DFT results

Task: estimate the r2SCAN result for triclinic Co$_2$PdPt (P-1).
Answer: DOS near E$_F$ (about ±0.4 eV) 0.799 states/eV per atom, spin polarization ratio near the Fermi energy -70.10 % and maximum spin magnetic moment on a single atom 2.144 μB

Q: What does r2SCAN+rVV10 give for CuAg2Sn3Sb3 (R3)?
A: The B$_0$ is 67 GPa.

Q: What does HSE06 give for the rhombohedral InSnBr$_3$ (11-20) surface (R3c) (4.0-Å-thick slab)?
A: The theoretical lowest direct bandgap is 3.760 eV.

Q: What does LDA give for Ir8Te3S9 (P1) (remark: doubtful: it includes the strain energy of another functional's geometry)?
A: The E$_f$ is -0.32 eV atom⁻¹.

Q: What does PBEsol give for tetragonal K$_2$NaNbO$_4$ (I-4)?
A: The lattice constant a is 5.718 Å and the cell length c is 9.266 Å.

Q: What does r2SCAN+D4 give for the (11-20) surface of Cd4ZnS4Se (R3m) (6.1 Å film)?
A: The CBM depth below vacuum is 3.88 eV.

Task: estimate the LDA result for the orthorhombic ScTi$_3$ (001) surface (Pmmn) (20.9-Å-thick slab).
Answer: workfunction 3.46 eV

Task: estimate the vdW-DF3-opt1 result for a neutral Pd vacancy (next to 3 Hf, 3 In, 4 Pd and 1 Zr) in hexagonal HfZrPd$_4$In$_2$ (P-6m2) (32-atom host supercell, chemical potentials taken from the elemental phases) (remark: doubtful: it includes the strain energy of another functional's geometry).
Answer: formation energy 1.18 eV

Q: What does HSE12s give for CaHfNi2 (P4/mmm)?
A: The DOS near E$_F$ (about ±0.4 eV) is 0.469 states/eV per atom.

Q: What does HSEsol give for a neutral O vacancy (site 3 of 6) in orthorhombic Pb$_3$Ti$_2$SnO$_9$ (Pmm2) (30-atom simulation cell)?
A: The theoretical largest energy gap near the Fermi level is 2.165 eV and the theoretical energy separation between the highest filled and lowest empty states is 0.778 eV.

Task: estimate the HSE06 result for orthorhombic ScZrCu$_{10}$ (Pmmm).
Answer: DOS near E$_F$ (about ±0.4 eV) 0.488 states/eV per atom

Q: What does r2SCAN give for a neutral Sc vacancy (12-fold site) in orthorhombic Sc$_5$Ga$_2$Te (Fmmm) (32-atom simulation cell)?
A: The DOS near E$_F$ (about ±0.4 eV) is 1.054 states/eV per atom.

Q: What does r2SCAN give for the tetragonal Zn$_5$S$_2$SeTe$_2$ (100) surface (I-4m2) (4.0-Å-thick slab)?
A: The theoretical bandgap energy is 2.13 eV.

Task: estimate the r2SCAN result for hexagonal MgNi (P6$_3$/mmc).
Answer: DOS near E$_F$ (about ±0.4 eV) 0.716 states/eV per atom

Task: estimate the HSE06 result for the orthorhombic LaScC (010) surface (Pmmn) (18.3-Å-thick slab) (remark: doubtful: it includes the strain energy of another functional's geometry).
Answer: surface energy γ 0.90 J m⁻²

Task: estimate the HSE06 result for the orthorhombic MgCd$_2$Zn$_2$S$_5$ (010) surface (Imm2) (7.9-Å-thick slab).
Answer: theoretical lowest direct bandgap 3.085 eV

Task: estimate the r2SCAN+D3(BJ) result for the monoclinic Hf$_2$NbVN$_4$ (010) surface (Cm) (7.8-Å-thick slab).
Answer: DOS near E$_F$ (about ±0.2 eV) 0.395 states/eV per atom

Task: estimate the HSE06 result for monoclinic CaMg$_2$Hg$_3$O$_6$ (C2/m).
Answer: polycrystalline longitudinal sound velocity 4.133 km s⁻¹, polycrystalline transverse sound velocity 1.922 km s⁻¹ and elastic Debye temperature θ$_D$ 263.4 K

Q: What does HSEsol give for a neutral F vacancy in a sheet of ZrF$_4$ (40-atom simulation cell)?
A: The CBM depth below vacuum is 3.47 eV.

Task: estimate the TM result for the (001) surface of FeSi2 (P4/mmm) (15.3 Å film) (remark: doubtful: it includes the strain energy of another functional's geometry).
Answer: surface energy γ 2.43 J m⁻²

Q: What does HSE06 give for tetragonal V$_4$Pt$_5$Au (P4/mmm) (remark: doubtful: it includes the strain energy of another functional's geometry)?
A: The E$_f$ is -0.56 eV atom⁻¹.

Task: estimate the BLYP result for As substituting for O (next to 5 Li and 1 Nb) in cation-ordered rock-salt Li$_3$NbO$_4$ (1-in-16 replacement).
Answer: total spin magnetic moment of the cell 1 μB and maximum spin magnetic moment on a single atom 0.588 μB

Q: What does LDA give for a (100) film of Ca3Mg2Zn2 (about 11 Å thick (on the ordered crystal's own axes))?
A: The workfunction is 3.32 eV.

Task: estimate the r2SCAN result for tetragonal Au$_2$InAlTe$_4$ (I-42m).
Answer: B$_0$ 52 GPa

Task: estimate the TM result for the neutral Zr self-interstitial in tetragonal Ca$_2$ZrPd$_9$ (P4/mmm) (24-atom host supercell, chemical potentials taken from the elemental phases) (remark: doubtful: it includes the strain energy of another functional's geometry).
Answer: formation energy 1.76 eV

Task: estimate the HSE06 result for the (100) surface of YNi2Al2 (I4/mmm) (8.1 Å film).
Answer: theoretical bandgap energy 0.00 eV

Task: estimate the PBEsol result for the trigonal SrCaZn$_2$Si$_2$ (11-20) surface (P-3m1) (6.3-Å-thick slab).
Answer: surface energy γ 1.22 J m⁻²

Task: estimate the r2SCAN+D3(BJ) result for a neutral Pt interstitial in Sr2RuPt3Ge4 (P-4m2) (30-atom cell).
Answer: DOS near E$_F$ (about ±0.4 eV) 0.362 states/eV per atom

Task: estimate the SG4 result for Sn substituting for Al (7-fold site) in Sr3Au2Al7 (C2/m) (1 in 21).
Answer: DOS near E$_F$ (about ±0.4 eV) 0.414 states/eV per atom

Task: estimate the PBEsol result for the hexagonal ScAgSn (11-20) surface (P-6m2) (7.0-Å-thick slab).
Answer: DOS near E$_F$ (about ±0.2 eV) 0.813 states/eV per atom

Task: estimate the HSE06 result for the monoclinic SrSb$_2$ (110) surface (P2$_1$/m) (9.5-Å-thick slab) (remark: doubtful: it includes the strain energy of another functional's geometry).
Answer: surface energy γ 0.54 J m⁻²

Task: estimate the PBEsol result for monoclinic Cd$_3$MgS$_4$ (Cm).
Answer: hole conductivity effective mass (directional harmonic mean) 0.377 m_e